Calculations on the (110) surface plane of double perovskite CaHe2ZrF6 (6.0 Å film) with GGA-PBEsol yield an ionization energy of 9.1 eV.
With MS-PBEl, we obtain for the (100) surface of CaMgSb [I4/mmm] (4.4 Å film) an ionization energy of 3.4 eV.
Calculations on a neutral Si antisite on the Bi site in a sheet of SiBiTe3 (30-atom cell) with HSE06 hybrid DFT yield an ionization energy of 5.1 eV.
With DFT-LDA, we obtain for the (100) surface plane of AgCd2GaO4 (silver cadmium gallium oxide) [I-42m] (12.8 Å film) an ionization energy of 6.9 eV.
With DFT-LDA, we obtain for a 2D slab of Sb2STe2 [Pm] (1 layer) (remark: doubtful) an ionization energy of 5.5 eV.
Calculations on the (100) surface plane of Cu2AlBS4 [I-4] (10.1 Å film) with HSE06 hybrid DFT yield an ionization energy of 6.2 eV.
Calculations on the (100) surface plane of Ca2PdH4 (calcium palladium hydride) [I4/mmm] (3.5 Å film) with GGA-PBEsol yield an ionization energy of 4.4 eV.
With r2SCAN meta-GGA, we obtain for the (100) surface plane of Sn2Te5 (tin telluride) [C2/m] (11.7 Å film) an ionization energy of 4.8 eV.
With AM05, we obtain for the (11-20) surface plane of CsGaBiH (cesium gallium bismuth hydride) [P3m1] (6.8 Å film) an ionization energy of 3.3 eV.
Calculations on the (110) surface plane of Ca3SnSe4 (calcium tin selenide) [P4/mmm] (5.9 Å film) with HSE06 hybrid DFT yield an ionization energy of 4.6 eV.
Calculations on the (100) surface plane of InAl2N3 (indium aluminum nitride) [Imm2] (9.6 Å film) with TPSS yield an ionization energy of 5.3 eV.
With r2SCAN meta-GGA, we obtain for the (001) surface plane of YWN3 (yttrium tungsten nitride) [Cmcm] (12.0 Å film) an ionization energy of 6.6 eV.
With r2SCAN meta-GGA, we obtain for the (010) surface plane of Cu2GeSe3 [Cmc21] (10.1 Å film) an ionization energy of 5.0 eV.
Calculations on the (100) surface plane of KPdH (potassium palladium hydride) [Cmcm] (10.9 Å film) with r²SCAN+SOC yield an ionization energy of 3.1 eV.
Calculations on the (100) surface of In5GaP6 [C2] (12.3 Å film) with DFT-LDA yield an ionization energy of 5.2 eV.
With r2SCAN meta-GGA, we obtain for the (010) surface plane of Y3Sc2InN6 (yttrium scandium indium nitride) [Cmmm] (7.1 Å film) an ionization energy of 3.4 eV.